Calculated properties

| Crystal | Case | Functional | Remark | Interatomic distance from Zr to each of its 3 nearest P among the neighbours of Zr and of its original site [angstrom] | Zr–P stretching force constant for the 3 nearest P atoms among the neighbors of Zr and of its initial site [eV/Å²] | Interatomic distance from Zr to each of its 3 nearest B among the neighbours of Zr and of its original site [angstrom] | Zr–B stretching force constant for the 3 nearest B atoms among the neighbors of Zr and of its initial site [eV/Å²] | Interatomic distance between Zr and the 4th nearest of the phosphorus atoms neighboring it or its starting position [angstrom] | Zr–P stretching force constant for the 4th nearest P among the neighbors of Zr and of its initial site [eV/Å²] |
|---|---|---|---|---|---|---|---|---|---|
| zinc-blende boron phosphide | Zr_B, charge +1, Zr relaxed off the site | HSE | from a small supercell, whose images affect the defect strongly | 2.32 | 18.0 | 2.57 | 3.0 | 2.73 | 4.8 |